lizardite-type Co3Si2O5(OH)4 (space group P31m, No. 157) | r2SCAN+U+rVV10 | density-of-states mass of conduction electrons 0.47 m₀ | 300 K effective density of conduction-band states N_C 8.2e+18 cm⁻³ | E(next same-spin CB) − E(lowest CB) 0.26 eV | hole effective mass 6.6 m₀ | density of states effective mass of holes 12 m₀ | effective density of states in the valence band at 300 K 9.8e+20 cm⁻³
Sr2HgIrO6 (space group R-3) | r2SCAN meta-GGA | density-of-states mass of conduction electrons 1.1 m₀ | 300 K effective density of conduction-band states N_C 2.8e+19 cm⁻³ | E(next same-spin CB) − E(lowest CB) 0.34 eV | hole effective mass 3.0 m₀ | density of states effective mass of holes 3.0 m₀ | effective density of states in the valence band at 300 K 1.3e+20 cm⁻³
LiYPtSn (space group F-43m) | r2SCAN meta-GGA | density-of-states mass of conduction electrons 3.6 m₀ | 300 K effective density of conduction-band states N_C 1.7e+20 cm⁻³ | energy offset of the second conduction band from the first 1.74 eV | hole effective mass 0.26 m₀ | density of states effective mass of holes 1.7 m₀ | effective density of states in the valence band at 300 K 5.4e+19 cm⁻³
ZnFeSnF6 (space group C2, No. 5) | r2SCAN+U | density-of-states mass of conduction electrons 0.39 m₀ | 300 K effective density of conduction-band states N_C 6e+18 cm⁻³ | E(next same-spin CB) − E(lowest CB) 2.03 eV | ΔE from CBM to opposite-spin CBM 0.11 eV | hole effective mass 36 m₀ | density of states effective mass of holes 10 m₀
BaCoPuO5 (space group C2/c, No. 15) | r2SCAN+U | density-of-states mass of conduction electrons 3.5 m₀ | 300 K effective density of conduction-band states N_C 1.7e+20 cm⁻³ | E(next same-spin CB) − E(lowest CB) 0.07 eV | ΔE from CBM to opposite-spin CBM 0.69 eV | hole effective mass 8.2 m₀ | density of states effective mass of holes 7.6 m₀
Ba3GeSe4 (space group Pm, No. 6) | r2SCAN+rVV10 | density-of-states mass of conduction electrons 2.1 m₀ | 300 K effective density of conduction-band states N_C 7.8e+19 cm⁻³ | energy offset of the second conduction band from the first 1.78 eV | hole effective mass 2.3 m₀ | density of states effective mass of holes 3.4 m₀ | effective density of states in the valence band at 300 K 1.5e+20 cm⁻³
ZrVAt6 (space group P-31m, No. 162) | r2SCAN+rVV10 | density-of-states mass of conduction electrons 1.5 m₀ | 300 K effective density of conduction-band states N_C 4.8e+19 cm⁻³ | E(next same-spin CB) − E(lowest CB) 0.20 eV | hole effective mass 8.8 m₀ | density of states effective mass of holes 13 m₀ | effective density of states in the valence band at 300 K 1.1e+21 cm⁻³
BaSrMgCl6 (space group P-31c, No. 163) | r2SCAN+rVV10 | density-of-states mass of conduction electrons 0.43 m₀ | 300 K effective density of conduction-band states N_C 7.1e+18 cm⁻³ | energy offset of the second conduction band from the first 0.72 eV | hole effective mass 5.9 m₀ | density of states effective mass of holes 11 m₀ | effective density of states in the valence band at 300 K 9.6e+20 cm⁻³
LiAcVN3 (space group Cmcm) | r2SCAN meta-GGA | density-of-states mass of conduction electrons 0.68 m₀ | 300 K effective density of conduction-band states N_C 1.4e+19 cm⁻³ | energy offset of the second conduction band from the first 1.29 eV | hole effective mass 0.66 m₀ | density of states effective mass of holes 1.3 m₀ | effective density of states in the valence band at 300 K 3.9e+19 cm⁻³
Na3SmSc2Te6 (space group C2/m, No. 12) | r2SCAN+rVV10 | density-of-states mass of conduction electrons 1.5 m₀ | 300 K effective density of conduction-band states N_C 4.6e+19 cm⁻³ | energy offset of the second conduction band from the first 0.17 eV | hole effective mass 0.46 m₀ | density of states effective mass of holes 0.88 m₀ | effective density of states in the valence band at 300 K 2.1e+19 cm⁻³
Cs3Na2VF9 (space group C2/m, No. 12) | r2SCAN+U | density-of-states mass of conduction electrons 21 m₀ | 300 K effective density of conduction-band states N_C 2.4e+21 cm⁻³ | E(next same-spin CB) − E(lowest CB) 0.00 eV | ΔE from CBM to opposite-spin CBM 0.72 eV | density of states effective mass of holes 16 m₀ | effective density of states in the valence band at 300 K 1.6e+21 cm⁻³
C11H11NO4S (space group P-1, No. 2) | r2SCAN+rVV10 | density-of-states mass of conduction electrons 8.5 m₀ | 300 K effective density of conduction-band states N_C 6.2e+20 cm⁻³ | energy offset of the second conduction band from the first 0.06 eV | hole effective mass 7.5 m₀ | density of states effective mass of holes 5.9 m₀ | effective density of states in the valence band at 300 K 3.6e+20 cm⁻³